Computed values

Mn4FeGa (space group Cmmm, orthorhombic), without spin polarization; DFT (r2SCAN); mass per unit volume: 8.74 g/cm^3; cohesion energy: 2.92 eV/atom; electronic density of states at the Fermi level N(EF): 1.983 per eV per atom
KZnScTe3 (space group Cmcm), (130) surface; DFT (r2SCAN); surface energy γ: 0.3 J/m2
Mg3NiRh2 (131) surface (space group Cmmm, orthorhombic), without spin polarization; DFT (r2SCAN); surface energy γ: 1.6 J/m2
Y2InSn3 (space group Cmmm, orthorhombic); r²SCAN+rVV10; B0: 66 GPa
SrSi2B2O8 (space group P-1, triclinic); r²SCAN+rVV10; magnetic moment per atom: 0.0 Bohr magnetons per atom
Lu12Ta3MoO28 (space group P1, triclinic); DFT (r2SCAN) (remark: the magnetic order is undecided); magnetic moment per atom: 0.0 Bohr magnetons per atom
Ba2HgI6 (space group P21/c); hybrid DFT (HSE06); calculated electronic band gap: 2.6 eV
Na6Sr18PbRu5O36 (space group P-3, trigonal); DFT (r2SCAN) (remark: the magnetic order is undecided); maximum local magnetic moment: 1.51 μB; magnetization: 0.17 T; magnitude of the spin polarization at the Fermi level: 100 %
SrPrCuSe3 (space group Pnma, orthorhombic); hybrid DFT (HSE06) (remark: 4f levels left out); calculated minimum direct energy gap: 1.79 eV; calculated Eg (with SOC): 1.73 eV
TaNb2C3 (space group C2/m, monoclinic); DFT (r2SCAN); magnetic moment per atom: 0.0 Bohr magnetons per atom
Zr7Ge(P2O7)8 (space group P-1, triclinic); PBE0; mean atomic volume: 14 A^3/atom
CeCu2Ge2 (102) surface (space group I4/mmm, tetragonal); DFT (r2SCAN); surface energy γ: 1.2 J/m2
MnPd7 (space group Fm-3m, cubic); DFT (r2SCAN); mean atomic volume: 15 A^3/atom
BiCu8Ga7O16 (space group C2/m); r²SCANh; calculated Eg (with SOC): 2.44 eV; mass per unit volume: 6.60 g/cm^3; signed distance to the hull of all other phases (positive above): 66 meV per atom
Ba2HfTiO6 (space group P4mm), (101) surface; r²SCAN+rVV10; surface energy γ: 1.6 J/m2
Y2Zr2N3 (space group C2/m, monoclinic), neutral N monovacancy (V_{N}); DFT (r2SCAN); vacancy-induced change in total magnetic moment: 0.00 μB
MgSn2O3 (space group Pnma); hybrid DFT (HSE06); calculated electronic band gap: 1.6 eV
BeGa2SiN4 (110) surface (space group I-42m, tetragonal); DFT (r2SCAN); surface energy γ: 2.3 J/m2
Mn6Ga2C (space group Fm-3m, cubic); DFT (r2SCAN); B0: 104 GPa
alpha-V2O5; DFT (r2SCAN); magnetic moment per atom: 0.0 Bohr magnetons per atom
ZrNF (space group P2_1/c, monoclinic); G₀W₀@r²SCAN, before the exciton; calculated QP gap Eg (G₀W₀, no e–h interaction): 3.53 eV
CeRhGa (space group Pnma, orthorhombic); DFT (r2SCAN); formation energy from the elements: -0.9 eV/atom
TaMnB3 (space group Cmcm, orthorhombic); DFT (r2SCAN); mean atomic volume: 9 A^3/atom
Cu2GeTe3 (space group Cc), (110) surface; DFT (r2SCAN); surface energy γ: 0.4 J/m2
alpha-HfW2O8; r²SCAN+rVV10; magnetic moment per atom: 0.0 Bohr magnetons per atom
ZrMoAl6 (101) surface (space group P4/mmm, tetragonal); r²SCAN+rVV10; WF: 4.3 eV
Cs2HgSnTe4 (space group I-42m, tetragonal); r²SCAN+rVV10; minimum swap energy ΔE_swap over pairs of unlike atoms: 0.57 eV
SrTh3As4 (010) surface (space group Pmmm, orthorhombic); DFT (r2SCAN); ΔE_ads of undissociated CO2 at the r²SCAN level: -1.90 eV
ZrTaCo4 (space group F-43m); DFT (r2SCAN); mass per unit volume: 10.54 g/cm^3; signed distance to the hull of all other phases (positive above): 98 meV per atom; cohesion energy: 5.51 eV/atom; electronic density of states at the Fermi level N(EF): 0.81 per eV per atom
ZnBeTe2 (space group I-42d, tetragonal); DFT (r2SCAN); optical dielectric constant calculated with r2SCAN: 7.38
Y2BC2 (103) surface (space group I4/mmm, tetragonal); r²SCAN+rVV10; surface energy γ: 1.9 J/m2
Ca4Ag3Zn (space group Pmm2, orthorhombic), compare: elements; BEEF-vdW; energy of formation ΔEf at the BEEF-vdW level: -0.333 eV/atom; Bayesian error estimate for the energy of formation (BEEF-vdW): 0.132 eV/atom